Computed values

At the DFT-r2SCAN level, PdMgBaGe₂ (I4̄m2) shows an Im ε_inter at ħω = 3 eV of 9.1 and an Im ε_inter at ħω = 5 eV of 8.3.

At the r2SCAN+rVV10 level, SnY₄AsTe₂ (P2/m) shows an Im ε_inter at ħω = 3 eV of 8.4 and an Im ε_inter at ħω = 5 eV of 9.4.

At the DFT-r2SCAN level, IrNi₃Ge₂ (Pmc2₁) shows an Im ε_inter at ħω = 3 eV of 13 and an Im ε_inter at ħω = 5 eV of 9.4.

According to DFT-r2SCAN, Ir₂MoTi₃ (Cmmm) has an Im ε_inter at ħω = 0.5 eV of 43, an Im ε_inter at ħω = 0.75 eV of 31, an Im ε_inter at ħω = 1 eV of 34, an Im ε_inter at ħω = 1.25 eV of 40, an Im ε_inter at ħω = 1.5 eV of 43 and an Im ε_inter at ħω = 2 eV of 40.

According to DFT-r2SCAN, Li2Pd5Sn (I4/mmm) has an Im ε_inter at ħω = 3 eV of 11 and an Im ε_inter at ħω = 5 eV of 5.5.

At the r2SCAN+rVV10 level, zirconium tritelluride (ZrTe₃) (Cmcm) shows an Im ε_inter at ħω = 3 eV of 11 and an Im ε_inter at ħω = 5 eV of 8.0.

According to DFT-r2SCAN, Sr2Ir12Si7 (P-6) has an Im ε_inter at ħω = 3 eV of 15 and an Im ε_inter at ħω = 5 eV of 8.2.

At the DFT-r2SCAN level, Ga₃Ca₄ (R3̄m) shows an Im ε_inter at ħω = 3 eV of 5.7 and an Im ε_inter at ħω = 5 eV of 4.5.

At the DFT-r2SCAN level, AgCu₃ (P2₁/m) shows an Im ε_inter at ħω = 0.5 eV of 14, an Im ε_inter at ħω = 0.75 eV of 3.9, an Im ε_inter at ħω = 1 eV of 1.5, an Im ε_inter at ħω = 1.25 eV of 0.78, an Im ε_inter at ħω = 1.5 eV of 0.49 and an Im ε_inter at ħω = 2 eV of 5.7.

At the DFT-r2SCAN level, Zn₈Ag₃Ca (P3m1) shows an Im ε_inter at ħω = 3 eV of 11 and an Im ε_inter at ħω = 5 eV of 3.9.

According to DFT-r2SCAN, ordered Mg₂PdIn₀.₅Ga₀.₅ (P6̄m2) has an Im ε_inter at ħω = 0.5 eV of 42, an Im ε_inter at ħω = 0.75 eV of 20, an Im ε_inter at ħω = 1 eV of 11, an Im ε_inter at ħω = 1.25 eV of 9.9, an Im ε_inter at ħω = 1.5 eV of 14 and an Im ε_inter at ħω = 2 eV of 19.

At the DFT-r2SCAN level, LaBa₂TeO₆ (I4/m) shows an Im ε_inter at ħω = 0.5 eV of 0.00, an Im ε_inter at ħω = 0.75 eV of 0.00, an Im ε_inter at ħω = 1 eV of 0.00, an Im ε_inter at ħω = 1.25 eV of 0.00, an Im ε_inter at ħω = 1.5 eV of 0.00 and an Im ε_inter at ħω = 2 eV of 0.00.

According to DFT-r2SCAN, SrAg3Sn (Cm) has an Im ε_inter at ħω = 0.5 eV of 20, an Im ε_inter at ħω = 0.75 eV of 30, an Im ε_inter at ħω = 1 eV of 27, an Im ε_inter at ħω = 1.25 eV of 23, an Im ε_inter at ħω = 1.5 eV of 22 and an Im ε_inter at ħω = 2 eV of 25.

According to DFT-r2SCAN, Ir₃LuB₂ (P6/mmm) has an Im ε_inter at ħω = 3 eV of 18 and an Im ε_inter at ħω = 5 eV of 9.2.

According to DFT-r2SCAN, ordered Hf₀.₅Ti₀.₅Nb₂ (P1̄) has an Im ε_inter at ħω = 3 eV of 16 and an Im ε_inter at ħω = 5 eV of 14.

At the DFT-r2SCAN level, Y2Ge3 (P4/mbm) shows an Im ε_inter at ħω = 0.5 eV of 62, an Im ε_inter at ħω = 0.75 eV of 42, an Im ε_inter at ħω = 1 eV of 39, an Im ε_inter at ħω = 1.25 eV of 32, an Im ε_inter at ħω = 1.5 eV of 32 and an Im ε_inter at ħω = 2 eV of 23.